Within PET-OMAD-S+D3(BJ) (machine-learned potential), Bi2SiO5 in Cmc21 (-3% uniaxial strain along [100]) is found to have an elastic strain energy of 3.567 meV atom⁻¹ and a uniaxial stress (tension positive) of -2.667 GPa.

Within MEAM (force field), face-centered cubic Ir (+1.6% [110] uniaxial strain) is found to have an elastic strain energy of 6.199 meV atom⁻¹ and a uniaxial stress (tension positive) of 8.563 GPa.

Within r²SCAN, Cd2Zn3O5 in Cm (+1.2% uniaxial strain along [100]) is found to have an elastic strain energy of 0.708 meV atom⁻¹ and a uniaxial stress (tension positive) of 1.433 GPa.

rhombohedral Sn2AsS in R-3m, no. 166 (-3.6% [11-20] uniaxial strain) was studied in r²SCAN (remark: doubtful), where its elastic strain energy equals 5.182 meV atom⁻¹.

Within SevenNet-0 (machine-learned potential), hexagonal MoN in P63/mmc, no. 194 ((11-20)-plane biaxial strain: +1.2%) is found to have an elastic strain energy of 5.076 meV atom⁻¹ and a ⟨σ_∥⟩ (tension positive) of 6.778 GPa.

trigonal MgCO3 in P321, no. 150 (+1% [0001] uniaxial strain) was studied in PBEsol, where its elastic strain energy equals 0.326 meV atom⁻¹ and its uniaxial stress (tension positive) equals 1.405 GPa.

tetragonal SrCu2Te2 in I4/mmm, no. 139 (-2.4% [100] uniaxial strain) was studied in BLYP, where its elastic strain energy equals 3.712 meV atom⁻¹ and its uniaxial stress (tension positive) equals -1.889 GPa.

wurtzite CdSe in P63mc (+1% biaxial strain in the (10-10) plane, other dimensions held) was studied in bond-order (force field), where its elastic strain energy equals 2.113 meV atom⁻¹ and its ⟨σ_∥⟩ (tension positive) equals 1.171 GPa.

Within r²SCAN+rVV10, monoclinic Cu2InGaSe2Te2 in C2, no. 5 ((001)-plane biaxial strain: +1.5%) is found to have an elastic strain energy of 3.866 meV atom⁻¹ and a ⟨σ_∥⟩ (tension positive) of 1.599 GPa.

monoclinic Sc2SiGeO7 in Cm, no. 8 ((001)-plane biaxial strain: -2.25%) was studied in r²SCAN, where its elastic strain energy equals 7.649 meV atom⁻¹ and its ⟨σ_∥⟩ (tension positive) equals -4.519 GPa.

orthorhombic GaBNP in Pmc21, no. 26 (-1.2% [100] uniaxial strain) was studied in PET-MAD-S 1.6+D3(BJ) (machine-learned potential), where its elastic strain energy equals 1.533 meV atom⁻¹ and its uniaxial stress (tension positive) equals -3.534 GPa.

Within PBEsol, rhombohedral Sn5S2Se2Te in R3m, no. 160 ((10-10)-plane biaxial strain: +1.2%) is found to have an elastic strain energy of 1.963 meV atom⁻¹ and a ⟨σ_∥⟩ (tension positive) of 0.980 GPa.

Within WC, tetragonal KRb3Pt2H4 in P-4m2, no. 115 (-2.4% [100] uniaxial strain) is found to have an elastic strain energy of 1.423 meV atom⁻¹ and a uniaxial stress (tension positive) of -0.753 GPa.

YN in P63/mmc (+1.5% shear strain between [1-100] and [11-20]) was studied in r²SCAN, where its elastic strain energy equals 0.255 meV atom⁻¹ and its shearing stress (τ) equals 0.319 GPa.

trigonal Ca2SF2 in P-3m1, no. 164 (+4.5% shear, axes [0001] and [1-100]) was studied in PBEsol, where its elastic strain energy equals 5.269 meV atom⁻¹ and its shearing stress (τ) equals 2.203 GPa.

Within r²SCAN, rhombohedral CuInAl3GaO8 in R3m, no. 160 ((0001)-plane biaxial strain: -0.5%) is found to have an elastic strain energy of 0.540 meV atom⁻¹ and a ⟨σ_∥⟩ (tension positive) of -1.721 GPa.

Within rigid-ion Morse (force field), monoclinic Sr2ZrTiO6 in C2/m, no. 12 ((001)-plane biaxial strain: -0.8%) is found to have an elastic strain energy of 1.686 meV atom⁻¹ and a ⟨σ_∥⟩ (tension positive) of -2.550 GPa.

Within PET-MAD-S 1.6 (machine-learned potential), rhombohedral AgZn2Ga in R3m, no. 160 (+1.12% shear, axes [1-100] and [11-20]) is found to have an elastic strain energy of 0.100 meV atom⁻¹ and a shearing stress (τ) of 0.177 GPa.

Within r²SCAN+D3(BJ), monoclinic InAlSe2Te in Cm, no. 8 (biaxially strained by +1.6% in the (001) plane, cell otherwise fixed) is found to have an elastic strain energy of 5.251 meV atom⁻¹ and a ⟨σ_∥⟩ (tension positive) of 1.961 GPa.

anatase-type TaNO ((001)-plane biaxial strain: -1.5%) was studied in MS0, where its elastic strain energy equals 7.316 meV atom⁻¹ and its ⟨σ_∥⟩ (tension positive) equals -5.562 GPa.

rock salt PbSe ((110)-plane biaxial strain: -2.4%) was studied in r²SCAN, where its elastic strain energy equals 10.99 meV atom⁻¹ and its ⟨σ_∥⟩ (tension positive) equals -2.582 GPa.

tetragonal TiMo7 in P4/mmm, no. 123 ((001)-plane biaxial strain: -3%) was studied in HSE06, where its elastic strain energy equals 48.44 meV atom⁻¹ and its ⟨σ_∥⟩ (tension positive) equals -17.66 GPa.

tetragonal Ca10CuAg in I4/mmm, no. 139 ((110)-plane biaxial strain: -2.4%) was studied in PET-OMat-S (machine-learned potential), where its elastic strain energy equals 5.584 meV atom⁻¹ and its ⟨σ_∥⟩ (tension positive) equals -1.058 GPa.

Within MACE-MPA-0 (machine-learned potential), FeSi2 in Fm-3m (+0.5% biaxial strain in the (111) plane) is found to have an elastic strain energy of 0.414 meV atom⁻¹ and a ⟨σ_∥⟩ (tension positive) of 1.021 GPa.